[HSE06+D3(BJ)] C6H8N3O5Re (space group P-1), at 4 GPa: theoretical energy gap = 4.17 eV